Calculated properties

According to HSE, chalcopyrite MgSiAs2 has a lattice thermal conductivity along a at 300 K by the Boltzmann equation in HSE06 of 19.98 W/(m K), a lattice thermal conductivity along b at 300 K by the Boltzmann equation in HSE06 of 19.98 W/(m K), a lattice thermal conductivity along c at 300 K by the Boltzmann equation in HSE06 of 19.94 W/(m K), a free path beyond which half of the heat is carried at 300 K by the Boltzmann equation in HSE06 of 228.5 nm, a mean lattice thermal conductivity with one isotope of each element at 300 K by the Boltzmann equation in HSE06 of 20.20 W/(m K) and a share of the heat-carrying phonons' scattering that is by four-phonon collisions at 300 K by the Boltzmann equation in HSE06 of 11.0 %.

In experiments on MgGa2O4 (spinel, Fd-3m), the thermal conductivity is 16.26 W/(m K) (single crystal, 298 K). According to HSE, inverse spinel MgGa2O4 (Imma) has a lattice thermal conductivity along a at 300 K by the Boltzmann equation in HSE06 of 31.03 W/(m K), a lattice thermal conductivity along b at 300 K by the Boltzmann equation in HSE06 of 28.31 W/(m K), a lattice thermal conductivity along c at 300 K by the Boltzmann equation in HSE06 of 27.60 W/(m K), a free path beyond which half of the heat is carried at 300 K by the Boltzmann equation in HSE06 of 197.3 nm, a mean lattice thermal conductivity with one isotope of each element at 300 K by the Boltzmann equation in HSE06 of 29.40 W/(m K) and a share of the heat-carrying phonons' scattering that is by four-phonon collisions at 300 K by the Boltzmann equation in HSE06 of 3.2 %.

According to HSE, ZnNi9O10 (P-1, no. 2) (remark: without scattering by spins) has a lattice thermal conductivity along a at 300 K by the Boltzmann equation in HSE06 of 20.40 W/(m K), a lattice thermal conductivity along b at 300 K by the Boltzmann equation in HSE06 of 21.31 W/(m K), a lattice thermal conductivity along c at 300 K by the Boltzmann equation in HSE06 of 18.94 W/(m K), a mean lattice thermal conductivity with one isotope of each element at 300 K by the Boltzmann equation in HSE06 of 20.61 W/(m K) and a lattice thermal conductivity in HSE06 at 300 K in the best direction of 21.33 W/(m K).

According to HSE, V(PO4)F (C2/c, no. 15) (remark: without scattering by spins) has a lattice thermal conductivity along a at 300 K by the Boltzmann equation in HSE06 of 12.53 W/(m K), a lattice thermal conductivity along b at 300 K by the Boltzmann equation in HSE06 of 5.25 W/(m K), a lattice thermal conductivity along c at 300 K by the Boltzmann equation in HSE06 of 10.84 W/(m K), a mean lattice thermal conductivity with one isotope of each element at 300 K by the Boltzmann equation in HSE06 of 9.16 W/(m K) and a lattice thermal conductivity in its best direction at 300 K by the Boltzmann equation in HSE06 of 12.68 W/(m K).

At the HSE level, ZnAs2 (P21/c) shows a lattice thermal conductivity along a at 300 K by the Boltzmann equation in HSE06 of 9.39 W/(m K), a lattice thermal conductivity along b at 300 K by the Boltzmann equation in HSE06 of 9.38 W/(m K), a lattice thermal conductivity along c at 300 K by the Boltzmann equation in HSE06 of 11.94 W/(m K), a free path beyond which half of the heat is carried at 300 K by the Boltzmann equation in HSE06 of 224.3 nm, a mean lattice thermal conductivity with one isotope of each element at 300 K by the Boltzmann equation in HSE06 of 10.30 W/(m K) and a share of the heat-carrying phonons' scattering that is by four-phonon collisions at 300 K by the Boltzmann equation in HSE06 of 7.0 %.

At the HSE level, Sr2Ta2O7 (Fd-3m, no. 227) shows a lattice thermal conductivity along a at 300 K by the Boltzmann equation in HSE06 of 4.74 W/(m K), a lattice thermal conductivity along b at 300 K by the Boltzmann equation in HSE06 of 4.74 W/(m K), a lattice thermal conductivity along c at 300 K by the Boltzmann equation in HSE06 of 4.74 W/(m K), a free path beyond which half of the heat is carried at 300 K by the Boltzmann equation in HSE06 of 13.1 nm, a mean lattice thermal conductivity with one isotope of each element at 300 K by the Boltzmann equation in HSE06 of 4.78 W/(m K) and a share of the heat-carrying phonons' scattering that is by four-phonon collisions at 300 K by the Boltzmann equation in HSE06 of 14.0 %.

According to HSE, ordered Ga0.75Al0.25P (I-42m, no. 121) has a lattice thermal conductivity along a at 300 K by the Boltzmann equation in HSE06 of 57.99 W/(m K), a lattice thermal conductivity along b at 300 K by the Boltzmann equation in HSE06 of 57.99 W/(m K), a lattice thermal conductivity along c at 300 K by the Boltzmann equation in HSE06 of 58.77 W/(m K), a free path beyond which half of the heat is carried at 300 K by the Boltzmann equation in HSE06 of 826.9 nm, a mean lattice thermal conductivity with one isotope of each element at 300 K by the Boltzmann equation in HSE06 of 59.93 W/(m K) and a share of the heat-carrying phonons' scattering that is by four-phonon collisions at 300 K by the Boltzmann equation in HSE06 of 7.5 %.

According to HSE, Sm3Au3Bi4 (I-43d, no. 220) has a lattice thermal conductivity along a at 300 K by the Boltzmann equation in HSE06 of 1.29 W/(m K), a lattice thermal conductivity along b at 300 K by the Boltzmann equation in HSE06 of 1.29 W/(m K), a lattice thermal conductivity along c at 300 K by the Boltzmann equation in HSE06 of 1.29 W/(m K), a free path beyond which half of the heat is carried at 300 K by the Boltzmann equation in HSE06 of 40.6 nm, a mean lattice thermal conductivity with one isotope of each element at 300 K by the Boltzmann equation in HSE06 of 1.36 W/(m K) and a share of the heat-carrying phonons' scattering that is by four-phonon collisions at 300 K by the Boltzmann equation in HSE06 of 4.3 %.